Computed values

At the optB86b-vdW on r²SCAN geometries level, Co diffusion via vacancies in Ni2Si (space group Pnma, No. 62) (on Ni's site, paired with a vacancy of Ni, axes b < a < c) shows a magnetic moment of Co at the transition state of 0 μ_B.